crystal	symmetry	system	method	remark	result
Al2Co4CrMn	P4/mmm	-	HSE	doubtful: the cell isn't fully relaxed	ΔHf -0.2 eV/atom
BGa3InP5	R3m	(11-20) biaxial strain, ε = -2.25%	GGA-PBEsol	-	volume 19 Å³ per atom
Ta3WTi2C6	P-3m1	+1% uniaxial strain along [11-20]	MACE-MPA-0 (machine-learned potential)	-	volume 11 Å³ per atom
NiPdSb4	P4/mmm	-	vdW-DF2	-	average DOS within approximately ±0.2 eV of the Fermi level 0.336 states/eV per atom
Fe5Ga4Mn	P4/mmm	+2.25% shear deformation between [100] and [001]	GGA-PBEsol	doubtful	maximum distance from Fe to its first-shell neighbors 2.932 Å
AsIS	P-1	-	rVV10	-	ΔHf -0.4 eV/atom
AsIn4PSb2	I-4	+1.5% shear deformation between [001] and [110]	SG4	-	calculated band gap 0.0 eV
Co3Ga3MoTi	P-4m2	-	PET-OMat-S (machine-learned potential)	-	compression modulus 163 GPa
O8TiZr3	P-4m2	-	GGA-PBEsol	-	softest optical mode frequency at q = 0 (negative if unstable) -174.9 cm-1; ε∞ (isotropic average) 6.313; polarization-averaged long-wavelength refractive index 2.513; Δn (ne − no) -0.235
CrNi2Se4	P-42m	-	rev-vdW-DF2	-	volume 21 Å³ per atom
ClEuH	P4/nmm	uniaxial strain ∥ [110]: +1%, transverse dimensions constant	r²SCAN	-	highest spin magnetic moment among all atomic sites 6.808 μB; energy relative to the unstrained structure 0.504 meV/atom; uniaxial stress (tension positive) 0.857 GPa
Ir2La2Mn	C2/m	-	HSE	-	average DOS within approximately ±0.4 eV of the Fermi level 0.549 states/eV per atom; highest spin magnetic moment among all atomic sites 3.998 μB
Ga2TiZn	P4/mmm	-	GGA-PBEsol	-	volume 15 Å³ per atom
Al7N2P2As3	Cm	-	SevenNet-0 (machine-learned potential)	-	compression modulus 92 GPa
Cd5MgO6	P31m	-	r²SCAN	-	calculated band gap 0.6 eV
Al2Co3Fe	P4/mmm	-0.5% axial strain in the [001] direction	GGA-PBEsol	-	average DOS within approximately ±0.2 eV of the Fermi level 0.410 states/eV per atom; highest spin magnetic moment among all atomic sites 2.765 μB; magnetocrystalline anisotropy K per atom (K > 0 for an easy axis) 0.024 meV/atom; E_MCA/V (easy axis positive) 0.350 MJ/m³; orbital magnetic moment μL of the most magnetic species 0.050 μB; energy relative to the unstrained structure 0.212 meV/atom
InBr2I	P63/mmc	-	HSE	-	ρ 3.321 g/cm3; mean nearest-neighbour (NN) spacing 2.869 Å; mean distance between the indium site and the 6 closest atoms 3.380 Å
Al6CaIr2Sr	Amm2	-	HSE	-	ΔHf -0.6 eV/atom
Cr2Pd3Pt3	Fmmm	spin polarisation off	HSE	-	average DOS within approximately ±0.4 eV of the Fermi level 0.627 states/eV per atom
Al3CoMn2	P4/mmm	-	PET-OMat-S (machine-learned potential)	-	ΔHf -0.4 eV/atom
O7Pb2Sr3	I4/mmm	-	MACE-MPA-0 (machine-learned potential)	without LO-TO splitting	maximum zone-center phonon frequency (no LO-TO splitting) 599 cm-1
Fe2GaSi	P4/mmm	-	MACE-MPA-0 (machine-learned potential)	without LO-TO splitting	maximum zone-center phonon frequency (no LO-TO splitting) 293 cm-1
Se6Sn2Ti	R-3	-	r2SCAN+D3(BJ)	-	volume 25 Å³ per atom
As2Na6O12SbTl3	I222	-	SevenNet-0 (machine-learned potential)	-	volume 17 Å³ per atom